Computed values

Task: estimate the r2SCAN+U result for Fe6In7AlO21 (P63/m).
Answer: E$_{form}$ -1.9 eV atom⁻¹

Q: What does r2SCAN give for Ti$_3$FeC$_4$ (Cmmm)?
A: The E$_{form}$ is -0.5 eV atom⁻¹.

Task: estimate the r2SCAN+rVV10 result for GeTa$_2$Te$_6$ (P$\bar{1}$) (spin-restricted).
Answer: E$_{form}$ -0.3 eV atom⁻¹

Task: estimate the r2SCAN result for Li12Hf5Ni2Cu25 (Amm2).
Answer: E$_{form}$ -0.1 eV atom⁻¹

Q: What does r2SCAN give for ilmenite-type CuVO$_3$ (R$\bar{3}$)?
A: The E$_{form}$ is -1.9 eV atom⁻¹.

Q: What does r2SCAN give for Pt$_3$Ge$_7$Ru$_4$O$_{21}$ (Cmc2$_1$) (spin-restricted)?
A: The E$_{form}$ is -1.2 eV atom⁻¹.

Task: estimate the r2SCAN+rVV10 result for GeSiS (P$\bar{1}$).
Answer: E$_{form}$ -0.3 eV atom⁻¹

Q: What does r2SCAN+rVV10 give for Ir$_2$Sb$_3$O$_6$ (P2$_1$/c) (spin-restricted)?
A: The E$_{form}$ is -0.9 eV atom⁻¹.

Q: What does r2SCAN+U give for Fe$_2$GaVO$_6$ (P1)?
A: The E$_{form}$ is -2.0 eV atom⁻¹.

Q: What does r2SCAN+U give for LiCoBr2F (C2/m)?
A: The E$_{form}$ is -1.6 eV atom⁻¹.

Q: What does r2SCAN give for Co$_2$CuGe$_3$ (C2/m)?
A: The E$_{form}$ is 0.0 eV atom⁻¹.

Task: estimate the r2SCAN+U result for La$_4$NiMn$_3$O$_{12}$ (R$\bar{3}$).
Answer: E$_{form}$ -2.9 eV atom⁻¹

Task: estimate the r2SCAN+U result for MgNiZrO$_4$ (P4$_1$22).
Answer: E$_{form}$ -2.7 eV atom⁻¹

Q: What does r2SCAN+rVV10 give for Co$_2$B$_2$O$_3$Se$_3$ (P$\bar{3}$c1)?
A: The E$_{form}$ is -1.1 eV atom⁻¹.

Task: estimate the r2SCAN result for Nb$_4$Si$_3$ (Pnma).
Answer: E$_{form}$ -0.7 eV atom⁻¹

Q: What does r2SCAN give for Cd$_5$Mn$_2$Fe$_8$Ga$_6$S$_{28}$ (I$\bar{4}$2m)?
A: The E$_{form}$ is -0.7 eV atom⁻¹.

Task: estimate the r2SCAN result for Si2BAs (I-42d).
Answer: E$_{form}$ -0.1 eV atom⁻¹

Q: What does r2SCAN give for Ti2Mn3Co (R-3m)?
A: The E$_{form}$ is -0.2 eV atom⁻¹.

Q: What does r2SCAN give for GeMoO$_4$ (Cc)?
A: The E$_{form}$ is -1.9 eV atom⁻¹.

Q: What does r2SCAN give for BiInO$_4$ (P2/c)?
A: The E$_{form}$ is -1.3 eV atom⁻¹.

Task: estimate the r2SCAN+rVV10 result for ZnGaPO (Pna21).
Answer: E$_{form}$ -1.0 eV atom⁻¹

Task: estimate the r2SCAN result for Rh$_2$VGe (I4/mmm).
Answer: E$_{form}$ -0.5 eV atom⁻¹

Task: estimate the r2SCAN+U result for LiFe(SO4)F (P-1).
Answer: E$_{form}$ -2.0 eV atom⁻¹

Q: What does r2SCAN+rVV10 give for PtSnO$_4$(CO$_2$) (Pmn2$_1$)?
A: The E$_{form}$ is -1.3 eV atom⁻¹.

Q: What does r2SCAN give for Ag$_2$InAlO$_4$ (C2/m)?
A: The E$_{form}$ is -1.7 eV atom⁻¹.

Q: What does r2SCAN give for Mg$_3$GaN$_3$ (Cc)?
A: The E$_{form}$ is -0.7 eV atom⁻¹.

Q: What does r2SCAN give for Tl$_7$InO$_{12}$ (R$\bar{3}$)?
A: The E$_{form}$ is -0.9 eV atom⁻¹.

Task: estimate the r2SCAN result for BaAl2I8 (P-4n2).
Answer: E$_{form}$ -1.2 eV atom⁻¹

Task: estimate the r2SCAN result for SrTiC (Pmmn).
Answer: E$_{form}$ -0.4 eV atom⁻¹

Q: What does r2SCAN give for SrNiC (C2/m)?
A: The E$_{form}$ is -0.1 eV atom⁻¹.

Task: estimate the LDA result for Ca3Fe4Sn13 (Pm-3n).
Answer: E$_{form}$ -0.2 eV atom⁻¹

Task: estimate the r2SCAN+rVV10 result for Cs$_3$Er$_2$Br$_3$Cl$_6$ (P$\bar{3}$m1).
Answer: E$_{form}$ -2.4 eV atom⁻¹